Simulation summary

2H-tin disulfide, atomically thin sheet, 4L | optB88-vdW | ionization energy 6.97 eV; vs lab value: SnS2 (P-3m1): ionisation energy 6.44 eV (single crystal, 300 K, slight surface contamination, possible band bending, XPS)
C54 titanium disilicide (Fddd), (0 0 1) face, d$_{slab}$ = 6.4 Å | AM05 | work function 3.57 eV; vs lab value: TiSi2 (Fddd): work function 3.95 eV
L12 Pt$_{3}$Ti, (1 1 1) face, d$_{slab}$ = 13.5 Å | r²SCAN+SOC (remark: doubtful: it includes the strain energy of another functional's geometry) | surface energy 1.86 J/m2
trigonal PtTaSe$_{4}$ (P$\bar{3}$m1) | rev-vdW-DF2 | density of states within about 0.4 eV of the Fermi level 0.344 states/eV per atom
calcium carbide-II (C2/c), (0 1 0) face, d$_{slab}$ = 6.1 Å | r2SCAN | electron affinity 2.95 eV
WSSe, neutral sulfur-on-tungsten antisite in a sheet, 36-atom simulation cell | PBEsol (remark: doubtful) | net spin moment of the cell 0.500 μB | largest spin moment on one atom 0.066 μB
monoclinic zirconium tetrabromide (P2/c) | PBE+D3(BJ) (remark: doubtful) | hole mass (harmonic mean over directions) 1.167 m_e
orthorhombic MoTiP (Pmn2$_{1}$), tungsten substituting for molybdenum (7-fold site), W doping level: 12.5% | AM05 | density of states within about 0.4 eV of the Fermi level 0.568 states/eV per atom